Calculated properties

formula, case, method, remark, result
"OH-terminated m-HfO2(-111) (terminal OH: 2.3 nm⁻², bridging OH: 2.3 nm⁻²)", "surface O atom (bonded to 2 Hf, and to C of the adsorbate; 0.7 Å below the adsorbate-free surface's top heavy atom) beside intact adsorbed Mo(CO)6, coverage 0.76 per nm²", HSE06 ΔSCF on r2SCAN+rVV10 geometries, "its lab check passed, but had no case like this; a bond of the surface opens", "O 1s binding energy (referenced to the vacuum level of the adsorbate-free surface, calibrated to one measured line) 536.67 eV; XPS chemical shift of O 1s from the substrate component 1.47 eV"
"α-Al2O3 (0001) (hydroxylated, bridging OH: 15.3 nm⁻²)", "surface O atom (bonded to H and 2 Al, and to Al of the adsorbate; donating 2 H bonds to O; 0.1 Å above the adsorbate-free surface's top heavy atom) beside intact adsorbed AlMe2(OiPr), coverage 0.73 per nm²", HSE06 ΔSCF on r2SCAN+rVV10 geometries, "its lab check passed, but had no case like this", "O 1s binding energy (referenced to the vacuum level of the adsorbate-free surface, calibrated to one measured line) 536.37 eV; XPS chemical shift of O 1s from the substrate component 2.22 eV"
(101)-oriented α-cristobalite SiO2 with a single-silanol surface concentration of 4.9 × 10¹⁴ cm⁻², "surface O atom (bonded to H and Si, and to Zr of the adsorbate; level with the adsorbate-free surface's top heavy atom) beside the adsorbed product of the step O-Zr(NEtMe)3* + H2O → O-Zr(NEtMe)2(OH)* + HNEtMe (earlier: Zr(NEtMe)4 binds at O-H and loses NEtMe as HNEtMe), coverage 0.61 per nm²", r2SCAN ΔSCF on r2SCAN+rVV10 geometries, "its lab check passed, but had no case like this; the product may have lower forms", "O 1s binding energy (referenced to the vacuum level of the adsorbate-free surface, calibrated to one measured line) 538.95 eV; XPS chemical shift of O 1s from the substrate component 0.98 eV; initial-state contribution to the O 1s core-level shift relative to the substrate peak 0.80 eV; final-state contribution to the O 1s core-level shift relative to the substrate peak 0.18 eV"
pristine monoclinic ZrO2(-111), "O atom (in ClMoO2; bonded to Mo, and to Zr of the surface; one of 2 alike) of the adsorbed product of the step MoO2Cl2 → MoO2Cl* + Cl*, coverage 0.75 per nm²", PBEsol ΔSCF on r2SCAN+rVV10 geometries, "its lab check passed, but had no case like this; the product may have lower forms", "O 1s binding energy (referenced to the vacuum level of the adsorbate-free surface, calibrated to one measured line) 536.34 eV; XPS chemical shift of O 1s from the substrate component 1.00 eV"
pristine surface of amorphous InGaZnO4, "surface O atom (bonded to Zn and 2 In, and to Mg of the adsorbate; 1.8 Å below the adsorbate-free surface's top heavy atom) beside reacted MgCp2 (split into C5H5Mg (on O and Zn) and C5H5 (on In)), coverage 0.86 per nm²", PBEsol ΔSCF on r2SCAN+rVV10 geometries, "its lab check passed, but had no case like this; one small patch, and a learned potential made the glass; other products may be lower", "O 1s binding energy (referenced to the vacuum level of the adsorbate-free surface, calibrated to one measured line) 535.92 eV; XPS chemical shift of O 1s from the substrate component -0.17 eV"